Simulation summary

r2SCAN+rVV10 gives a free-standing Hf0.5Zr0.5O2 slab (parent phase: polar orthorhombic Pca21, orientation: (100), cation layers: 6) (polar axis: c, ordering: alternate Hf/Zr planes, surface substitution: O → NH, count on each face: 1 per 26 Å² cell) (remark: not checked against measurements; sensitive to the arrangement of H; the k-mesh can miss a band edge) an IE (positive polar face) of 5.54 eV, an IP on the negative side of the polarization of 5.75 eV, an electron affinity of the positive polar surface of 2.52 eV, an electron affinity of the negative polar surface of 2.73 eV and a theoretical energy gap (counting any surface states) of 3.02 eV. one-shot HSE06 on r2SCAN+rVV10 orbitals and geometries predicts that a free-standing (100) film of 6 cation layers cut from antipolar orthorhombic (Pbca) ZrO2 (indexed on a 10.1 × 5.3 × 5.1 Å cell, with 2 H2O taken up on each face per 27 Å² cell) (remark: not checked against measurements; sensitive to the arrangement of H; the k-mesh can miss a band edge) has an ionization energy averaged over both surfaces of 8.12 eV, an electron affinity χ (two-surface average) of 2.38 eV and a theoretical energy gap (counting any surface states) of 5.74 eV. r2SCAN+rVV10 gives a free-standing (010) film of 6 cation layers cut from monoclinic (P21/c) HfO2 (with 4 H2O taken up on each face per 26 Å² cell) (remark: the same calculation in HSE06 missed its lab check; some molecules are loosely bound and turn easily; sensitive to the arrangement of H; the k-mesh can miss a band edge) an ionisation energy from the bulk band edge (mean of both faces) of 5.62 eV.